{"formula": "tetragonal N1 Ni1 Sr2 Zn1", "sg": "P4/mmm, No. 123", "xc": "GGA-PBEsol", "lowest optical phonon frequency at Γ (imaginary shown as negative) [cm⁻¹]": 57.97, "ab-plane electron-phonon resistivity at 300 K [μΩ·cm]": 33.67, "phonon resistivity ρ_ph parallel to c at T = 300 K [μΩ·cm]": 8.536, "electron-phonon coupling parameter": 0.344, "electron mean free path λ (300 K) [nm]": 7.370}
{"formula": "tetragonal Al5 Pt1 Rh4", "sg": "P4/mmm, No. 123", "xc": "GGA-PBEsol", "lowest optical phonon frequency at Γ (imaginary shown as negative) [cm⁻¹]": 57.54}
{"formula": "rhombohedral Ga1 In1 O4 Zn1", "sg": "R3m, No. 160", "case": "+1% biaxial strain in the (0001) plane", "xc": "GGA-PBEsol", "lowest optical phonon frequency at Γ (imaginary shown as negative) [cm⁻¹]": 89.39, "mean phonon thermal conductivity κ_ph at a temperature of 300 K [W/m-K]": 19.05, "lattice thermal conductivity perpendicular to the c axis at 300 K [W/m-K]": 20.37, "c-axis κ_lat at 300 K [W/m-K]": 16.40, "average κ_L at 300 K (isotopically pure) [W/m-K]": 19.38}
{"formula": "orthorhombic O2 Sr1", "sg": "Immm, No. 71", "xc": "GGA-PBEsol", "lowest optical phonon frequency at Γ (imaginary shown as negative) [cm⁻¹]": 182.2}
{"formula": "tetragonal Pt2 Si1 Ti3", "sg": "P4/mmm, No. 123", "xc": "r²SCAN", "lowest optical phonon frequency at Γ (imaginary shown as negative) [cm⁻¹]": 65.98}
{"formula": "tetragonal Al2 As5 Ga1 In2", "sg": "I-4m2, No. 119", "xc": "PET-MAD-S 1.6 (machine-learned potential)", "lowest optical phonon frequency at Γ (imaginary shown as negative) [cm⁻¹]": 49.33, "mean phonon thermal conductivity κ_ph at a temperature of 300 K [W/m-K]": 17.76, "lattice thermal conductivity perpendicular to the c axis at 300 K [W/m-K]": 21.35, "average κ_L at 300 K (isotopically pure) [W/m-K]": 17.81}
{"formula": "monoclinic Hg1 In2 Se2 Te2", "sg": "C2, No. 5", "xc": "r²SCAN", "lowest optical phonon frequency at Γ (imaginary shown as negative) [cm⁻¹]": 35.55}
{"formula": "rhombohedral Se6 Sn2 Zr1", "sg": "R-3, No. 148", "xc": "optB88-vdW", "lowest optical phonon frequency at Γ (imaginary shown as negative) [cm⁻¹]": -38.56}